First-principles data

We ran HISS on the S_{O}–H_{i} complex in monoclinic hafnium oxide (3-fold Hf-coordinated O site, mean distance 2.08 Å, total magnetic moment 1 μB for q = +2 and 0 μB for q = +1) (remark: it has rearranged away from the named sites; one charge is never the lowest (negative U); this method missed its lab check) and found that its transition level above valence band (+2/+1) is 1.83 eV and its transition level below conduction band (+2/+1) is 4.74 eV.
When the W_{Hf}–H_{i} complex in ordered Hf0.5Zr0.5O2 (Pc) (total spin moment of 1 μB in the -2 charge state and 0 μB in the -3 charge state, with a metastable structure in the -2 charge state) is calculated with HSE06, the transition level above valence band (-2/-3) is 4.81 eV and the transition level below conduction band (-2/-3) is 0.81 eV.
We ran r2SCAN on a N_{i} center in sapphire (alumina) (spin-polarized, total moment 2 μB at charge state +1 and 1 μB at charge state 0) (remark: the same atoms are lower as another defect; this method missed its lab check) and found that its transition level above valence band (+1/0) is 1.64 eV and its transition level below conduction band (+1/0) is 5.51 eV.
We ran r2SCAN on the Zn_{Ga}–V_{Ga} complex in InGaZnO4 (IGZO) (P2/m) (no cation disorder, net spin moment per supercell 1 μB in charge state -1 and 0 μB in charge state -2) (remark: one charge is never the lowest (negative U); the spin is unsure; the pair isn't bound at some charges; this method missed its lab check) and found that its transition level above valence band (-1/-2) is 1.25 eV and its transition level below conduction band (-1/-2) is 0.54 eV.
We ran HSEsol on the Al_{Si}–F_{O} complex in alpha-quartz silica (most stable configuration of each charge state) (remark: not checked against measurements) and found that its transition level above valence band (+1/0) is 0.08 eV, its pressure coefficient of the transition level's height above the valence band (+1/0) is -3 meV/GPa and its pressure coefficient of the transition level's depth below the conduction band (+1/0) is 108 meV/GPa.
When the N_{Si}–O_{i} complex in Si (silicon) (spin-polarized, total moment 0 μB at charge state +1 and 1 μB at charge state 0) is calculated with HISS (remark: this method missed its lab check), the transition level above valence band (+1/0) is 0.34 eV and the transition level below conduction band (+1/0) is 1.08 eV.